[r2SCAN] V3Ir2Ga3 in P-62m: computed SOC-corrected band gap = 0.00 eV
[r2SCAN] La3Ir2Ge7 (lanthanum iridium germanide) in Cmmm: La-5d N(EF) per eV per La atom = 0.47, La-4f N(EF) per eV per La atom = 0.12, Ir-5d N(EF) per eV per Ir atom = 0.60, Ge-4s N(EF) per eV per Ge atom = 0.055, Ge-4p N(EF) per eV per Ge atom = 0.36
[r2SCAN] Ca2IrPdAl4 intermetallic in Amm2: 44 component of the elastic stiffness tensor in Voigt notation = 34.5 GPa, 55 component of the elastic stiffness tensor in Voigt notation = 33.9 GPa, 66 component of the elastic stiffness tensor in Voigt notation = 70.0 GPa
[r2SCAN] CsUO2(SeO3)Cl in P2_1/c: density-of-states mass of conduction electrons = 30 mₑ, conduction band effective density of states Nc at 300 K = 4.1e+21 cm^-3, energy of the next conduction band above the lowest one = 0.00 eV, effective hole mass = 5.7 mₑ, hole density-of-states effective mass = 5.6 mₑ, Nv at 300 K = 3.3e+20 cm^-3
[HSE06] RbLuSe2 in R-3m: computed direct gap Eg^dir = 3.60 eV, computed SOC-corrected band gap = 2.59 eV, computed smallest same-k valence-to-conduction gap with SOC = 3.42 eV
[r2SCAN+rVV10 shifted to the HSE06 gap] LiPbSeI in R3m: n(E ⊥ c) at 589 nm = 2.95, refractive index along the c axis at 589 nm = 2.99
[r2SCAN] ScTa5C4 (scandium tantalum carbide) in C2/m: DOS at the Fermi level = 0.32 per eV per atom
[r2SCAN+rVV10] RbTa2Se4 in C2/m: 4p-projected electron count per Rb site in the occupied bands = 6.0, Rb 4p-band center vs. EF (occupied states) = -12.01 eV, 5d-projected electron count per Ta site in the occupied bands = 3.9, 4p-projected electron count per Se site in the occupied bands = 4.6, Se 4p-band center vs. EF (occupied states) = -3.41 eV
[r2SCAN] CaLa6Zn5 intermetallic in Cmmm: bare conduction-electron plasma energy Ep = 2.33 eV, lowest bare plasma energy over all polarisations = 2.16 eV, lowest bulk plasmon energy = 11.46 eV, −ε′/ε″ (633 nm) = 0.46, solar absorptance of an opaque sample = 36 %, T_lum (film thickness 10 nm) = 25 %
[r2SCAN] Zr6Ir5Pd in P2/m: ε″ (interband, 3 eV) = 12, ε″ (interband, 5 eV) = 13
[r2SCAN] AgScS2 (silver scandium sulfide) in R3m: formation energy = -1.4 eV atom⁻¹
[r2SCAN] Mg3Cu8Ag intermetallic in P3m1: 3d-projected electron count per Cu site in the occupied bands = 9.8, Cu 3d-band center vs. EF (occupied states) = -3.09 eV, 4d-projected electron count per Ag site in the occupied bands = 9.9, Ag 4d-band center vs. EF (occupied states) = -5.13 eV
[r2SCAN] YScPt4Ga2 intermetallic in P-6m2: Vzz at the Y nucleus = -4.90 ×10²¹ V/m², EFG asymmetry parameter η at the Y site = 0.00, Vzz at the Sc nucleus = -1.89 ×10²¹ V/m², EFG asymmetry parameter η at the Sc site = 0.00, size of the Sc NMR quadrupolar coupling CQ = 10.0 MHz, highest zero-field quadrupole resonance frequency of the Sc nuclei = 2.15 MHz
[r2SCAN+rVV10] FrPH2 in Pmmn: avg. Bader charge (Fr) = 0.80 e, avg. Bader charge (P) = 0.32 e, avg. Bader charge (H) = -0.56 e
[r2SCAN+rVV10] Sr3Y4S8 (strontium yttrium sulfide) in C2/m: formation energy = -2.4 eV atom⁻¹
[HSE06] ScZrMoO6 (scandium zirconium molybdenum oxide) in P4_2nm: computed band gap = 2.1 eV